Boltzmann equation in PET-OMat, on a structure that the potential relaxed and DFT didn't run on FeIn3O6 (Ia-3, no. 206), temperature: 300, grain: 50 finished: Tr(κ_L)/3 at 300 K (BTE, ML interatomic potential) = 7.73 W/(m·K), κ_ph at 300 K along the most thermally conductive direction, from the BTE using a machine learning potential (MLP) = 7.73 W/(m·K), lowest principal lattice thermal conductivity (LTC) at 300 K from a phonon BTE calculation with a machine learning potential (MLP) = 7.73 W/(m·K), anisotropy factor κ_lat(max)/κ_lat(min) at T = 300 K from the BTE with MLIP force constants = 1.00, orientation-averaged phonon thermal conductivity at 300 K excluding phonon-isotope scattering (BTE with MLIP force constants) = 7.73 W/(m·K), average phonon linewidth as a percentage of frequency at 300 K from a BTE calculation with a machine learning potential (MLP) = 2.49 %
Boltzmann equation in PET-OMat, on a structure that the potential relaxed and DFT didn't run on delafossite copper indium oxide, temperature: 300, grain: 50 finished: Tr(κ_L)/3 at 300 K (BTE, ML interatomic potential) = 17.96 W/(m·K), κ_ph at 300 K along the most thermally conductive direction, from the BTE using a machine learning potential (MLP) = 26.59 W/(m·K), lowest principal lattice thermal conductivity (LTC) at 300 K from a phonon BTE calculation with a machine learning potential (MLP) = 13.65 W/(m·K), anisotropy factor κ_lat(max)/κ_lat(min) at T = 300 K from the BTE with MLIP force constants = 1.95, orientation-averaged phonon thermal conductivity at 300 K excluding phonon-isotope scattering (BTE with MLIP force constants) = 18.33 W/(m·K), average phonon linewidth as a percentage of frequency at 300 K from a BTE calculation with a machine learning potential (MLP) = 1.30 %
Boltzmann equation in PET-MAD, on a structure that the potential relaxed and DFT didn't run on Cs8O12Pb7Sn (R3, no. 146), temperature: 300 finished: Tr(κ_L)/3 at 300 K (BTE, ML interatomic potential) = 0.81 W/(m·K), κ_ph at 300 K along the most thermally conductive direction, from the BTE using a machine learning potential (MLP) = 0.82 W/(m·K), lowest principal lattice thermal conductivity (LTC) at 300 K from a phonon BTE calculation with a machine learning potential (MLP) = 0.81 W/(m·K), anisotropy factor κ_lat(max)/κ_lat(min) at T = 300 K from the BTE with MLIP force constants = 1.01, orientation-averaged phonon thermal conductivity at 300 K excluding phonon-isotope scattering (BTE with MLIP force constants) = 0.81 W/(m·K), average phonon linewidth as a percentage of frequency at 300 K from a BTE calculation with a machine learning potential (MLP) = 6.33 %
Boltzmann equation in PET-MAD, on a structure that the potential relaxed and DFT didn't run on CaLu2O4 (Fd-3m, no. 227), temperature: 300 finished: Tr(κ_L)/3 at 300 K (BTE, ML interatomic potential) = 13.34 W/(m·K), κ_ph at 300 K along the most thermally conductive direction, from the BTE using a machine learning potential (MLP) = 13.34 W/(m·K), lowest principal lattice thermal conductivity (LTC) at 300 K from a phonon BTE calculation with a machine learning potential (MLP) = 13.34 W/(m·K), anisotropy factor κ_lat(max)/κ_lat(min) at T = 300 K from the BTE with MLIP force constants = 1.00, orientation-averaged phonon thermal conductivity at 300 K excluding phonon-isotope scattering (BTE with MLIP force constants) = 13.35 W/(m·K), average phonon linewidth as a percentage of frequency at 300 K from a BTE calculation with a machine learning potential (MLP) = 1.88 %
Boltzmann equation in PET-MAD, on a structure that the potential relaxed and DFT didn't run on CuHg2GaTe4 (I-42m), temperature: 300 finished: Tr(κ_L)/3 at 300 K (BTE, ML interatomic potential) = 1.40 W/(m·K), κ_ph at 300 K along the most thermally conductive direction, from the BTE using a machine learning potential (MLP) = 1.59 W/(m·K), lowest principal lattice thermal conductivity (LTC) at 300 K from a phonon BTE calculation with a machine learning potential (MLP) = 1.02 W/(m·K), anisotropy factor κ_lat(max)/κ_lat(min) at T = 300 K from the BTE with MLIP force constants = 1.56, orientation-averaged phonon thermal conductivity at 300 K excluding phonon-isotope scattering (BTE with MLIP force constants) = 1.41 W/(m·K), average phonon linewidth as a percentage of frequency at 300 K from a BTE calculation with a machine learning potential (MLP) = 3.84 %
Boltzmann equation in PET-MAD, on a structure that the potential relaxed and DFT didn't run on YAsO4 (yttrium orthoarsenate) (I41/amd, no. 141), temperature: 300 finished: Tr(κ_L)/3 at 300 K (BTE, ML interatomic potential) = 13.82 W/(m·K), κ_ph at 300 K along the most thermally conductive direction, from the BTE using a machine learning potential (MLP) = 19.99 W/(m·K), lowest principal lattice thermal conductivity (LTC) at 300 K from a phonon BTE calculation with a machine learning potential (MLP) = 10.73 W/(m·K), anisotropy factor κ_lat(max)/κ_lat(min) at T = 300 K from the BTE with MLIP force constants = 1.86, orientation-averaged phonon thermal conductivity at 300 K excluding phonon-isotope scattering (BTE with MLIP force constants) = 13.84 W/(m·K), average phonon linewidth as a percentage of frequency at 300 K from a BTE calculation with a machine learning potential (MLP) = 1.16 %
Boltzmann equation in PET-MAD, on a structure that the potential relaxed and DFT didn't run on CoHfIrSb2Ti (R3m, no. 160), temperature: 300 finished: Tr(κ_L)/3 at 300 K (BTE, ML interatomic potential) = 8.39 W/(m·K), κ_ph at 300 K along the most thermally conductive direction, from the BTE using a machine learning potential (MLP) = 9.70 W/(m·K), lowest principal lattice thermal conductivity (LTC) at 300 K from a phonon BTE calculation with a machine learning potential (MLP) = 5.79 W/(m·K), anisotropy factor κ_lat(max)/κ_lat(min) at T = 300 K from the BTE with MLIP force constants = 1.68, orientation-averaged phonon thermal conductivity at 300 K excluding phonon-isotope scattering (BTE with MLIP force constants) = 8.46 W/(m·K), average phonon linewidth as a percentage of frequency at 300 K from a BTE calculation with a machine learning potential (MLP) = 0.49 %
Boltzmann equation in PET-MAD, on a structure that the potential relaxed and DFT didn't run on Ag4Au3Co4Ir3O14 (R3, no. 146), temperature: 300, grain: 50 finished: Tr(κ_L)/3 at 300 K (BTE, ML interatomic potential) = 12.14 W/(m·K), κ_ph at 300 K along the most thermally conductive direction, from the BTE using a machine learning potential (MLP) = 13.52 W/(m·K), lowest principal lattice thermal conductivity (LTC) at 300 K from a phonon BTE calculation with a machine learning potential (MLP) = 11.45 W/(m·K), anisotropy factor κ_lat(max)/κ_lat(min) at T = 300 K from the BTE with MLIP force constants = 1.18, orientation-averaged phonon thermal conductivity at 300 K excluding phonon-isotope scattering (BTE with MLIP force constants) = 12.25 W/(m·K), average phonon linewidth as a percentage of frequency at 300 K from a BTE calculation with a machine learning potential (MLP) = 0.62 %
Boltzmann equation in PET-MAD, on a structure that the potential relaxed and DFT didn't run on ScAlO3 (scandium orthoaluminate) (C2/m, no. 12), temperature: 300, grain: 20 finished: Tr(κ_L)/3 at 300 K (BTE, ML interatomic potential) = 23.54 W/(m·K), κ_ph at 300 K along the most thermally conductive direction, from the BTE using a machine learning potential (MLP) = 34.15 W/(m·K), lowest principal lattice thermal conductivity (LTC) at 300 K from a phonon BTE calculation with a machine learning potential (MLP) = 15.03 W/(m·K), anisotropy factor κ_lat(max)/κ_lat(min) at T = 300 K from the BTE with MLIP force constants = 2.27, orientation-averaged phonon thermal conductivity at 300 K excluding phonon-isotope scattering (BTE with MLIP force constants) = 23.56 W/(m·K), average phonon linewidth as a percentage of frequency at 300 K from a BTE calculation with a machine learning potential (MLP) = 0.95 %
Boltzmann equation in PET-MAD, on a structure that the potential relaxed and DFT didn't run on KLaO2 (R-3m, no. 166), temperature: 300 finished: Tr(κ_L)/3 at 300 K (BTE, ML interatomic potential) = 4.49 W/(m·K), κ_ph at 300 K along the most thermally conductive direction, from the BTE using a machine learning potential (MLP) = 5.68 W/(m·K), lowest principal lattice thermal conductivity (LTC) at 300 K from a phonon BTE calculation with a machine learning potential (MLP) = 2.11 W/(m·K), anisotropy factor κ_lat(max)/κ_lat(min) at T = 300 K from the BTE with MLIP force constants = 2.70, orientation-averaged phonon thermal conductivity at 300 K excluding phonon-isotope scattering (BTE with MLIP force constants) = 4.50 W/(m·K), average phonon linewidth as a percentage of frequency at 300 K from a BTE calculation with a machine learning potential (MLP) = 3.33 %
Boltzmann equation in PET-OMat, on a structure that the potential relaxed and DFT didn't run on Ba3Gd2O12Te2 (P42/mcm, no. 132), temperature: 300 finished: Tr(κ_L)/3 at 300 K (BTE, ML interatomic potential) = 2.83 W/(m·K), κ_ph at 300 K along the most thermally conductive direction, from the BTE using a machine learning potential (MLP) = 3.31 W/(m·K), lowest principal lattice thermal conductivity (LTC) at 300 K from a phonon BTE calculation with a machine learning potential (MLP) = 2.59 W/(m·K), anisotropy factor κ_lat(max)/κ_lat(min) at T = 300 K from the BTE with MLIP force constants = 1.28, orientation-averaged phonon thermal conductivity at 300 K excluding phonon-isotope scattering (BTE with MLIP force constants) = 2.84 W/(m·K), average phonon linewidth as a percentage of frequency at 300 K from a BTE calculation with a machine learning potential (MLP) = 2.02 %
Boltzmann equation in PET-MAD, on a structure that the potential relaxed and DFT didn't run on MgO4Zn3 (P-4m2, no. 115), temperature: 300, grain: 20 finished: Tr(κ_L)/3 at 300 K (BTE, ML interatomic potential) = 35.21 W/(m·K), κ_ph at 300 K along the most thermally conductive direction, from the BTE using a machine learning potential (MLP) = 37.45 W/(m·K), lowest principal lattice thermal conductivity (LTC) at 300 K from a phonon BTE calculation with a machine learning potential (MLP) = 30.73 W/(m·K), anisotropy factor κ_lat(max)/κ_lat(min) at T = 300 K from the BTE with MLIP force constants = 1.22, orientation-averaged phonon thermal conductivity at 300 K excluding phonon-isotope scattering (BTE with MLIP force constants) = 38.25 W/(m·K), average phonon linewidth as a percentage of frequency at 300 K from a BTE calculation with a machine learning potential (MLP) = 0.77 %
Boltzmann equation in PET-MAD, on a structure that the potential relaxed and DFT didn't run on GaN4O2PSi2 (P1, no. 1), temperature: 300 finished: Tr(κ_L)/3 at 300 K (BTE, ML interatomic potential) = 31.97 W/(m·K), κ_ph at 300 K along the most thermally conductive direction, from the BTE using a machine learning potential (MLP) = 36.05 W/(m·K), lowest principal lattice thermal conductivity (LTC) at 300 K from a phonon BTE calculation with a machine learning potential (MLP) = 26.34 W/(m·K), anisotropy factor κ_lat(max)/κ_lat(min) at T = 300 K from the BTE with MLIP force constants = 1.37, orientation-averaged phonon thermal conductivity at 300 K excluding phonon-isotope scattering (BTE with MLIP force constants) = 32.35 W/(m·K), average phonon linewidth as a percentage of frequency at 300 K from a BTE calculation with a machine learning potential (MLP) = 0.63 %
Boltzmann equation in PET-MAD, on a structure that the potential relaxed and DFT didn't run on MgTe (magnesium telluride) (P63/mmc, no. 194), temperature: 300 finished: Tr(κ_L)/3 at 300 K (BTE, ML interatomic potential) = 3.46 W/(m·K), κ_ph at 300 K along the most thermally conductive direction, from the BTE using a machine learning potential (MLP) = 4.24 W/(m·K), lowest principal lattice thermal conductivity (LTC) at 300 K from a phonon BTE calculation with a machine learning potential (MLP) = 3.07 W/(m·K), anisotropy factor κ_lat(max)/κ_lat(min) at T = 300 K from the BTE with MLIP force constants = 1.38, orientation-averaged phonon thermal conductivity at 300 K excluding phonon-isotope scattering (BTE with MLIP force constants) = 3.52 W/(m·K), average phonon linewidth as a percentage of frequency at 300 K from a BTE calculation with a machine learning potential (MLP) = 4.10 %
Boltzmann equation in PET-OMat, on a structure that the potential relaxed and DFT didn't run on CeHf7O16 (P1, no. 1), temperature: 300 finished: Tr(κ_L)/3 at 300 K (BTE, ML interatomic potential) = 4.99 W/(m·K), κ_ph at 300 K along the most thermally conductive direction, from the BTE using a machine learning potential (MLP) = 5.36 W/(m·K), lowest principal lattice thermal conductivity (LTC) at 300 K from a phonon BTE calculation with a machine learning potential (MLP) = 4.51 W/(m·K), anisotropy factor κ_lat(max)/κ_lat(min) at T = 300 K from the BTE with MLIP force constants = 1.19, orientation-averaged phonon thermal conductivity at 300 K excluding phonon-isotope scattering (BTE with MLIP force constants) = 5.00 W/(m·K), average phonon linewidth as a percentage of frequency at 300 K from a BTE calculation with a machine learning potential (MLP) = 2.17 %
Boltzmann equation in PET-MAD, on a structure that the potential relaxed and DFT didn't run on O13Pt4Y4 (Imm2, no. 44), temperature: 300, grain: 50 finished: Tr(κ_L)/3 at 300 K (BTE, ML interatomic potential) = 9.80 W/(m·K), κ_ph at 300 K along the most thermally conductive direction, from the BTE using a machine learning potential (MLP) = 11.53 W/(m·K), lowest principal lattice thermal conductivity (LTC) at 300 K from a phonon BTE calculation with a machine learning potential (MLP) = 8.86 W/(m·K), anisotropy factor κ_lat(max)/κ_lat(min) at T = 300 K from the BTE with MLIP force constants = 1.30, orientation-averaged phonon thermal conductivity at 300 K excluding phonon-isotope scattering (BTE with MLIP force constants) = 9.81 W/(m·K), average phonon linewidth as a percentage of frequency at 300 K from a BTE calculation with a machine learning potential (MLP) = 1.57 %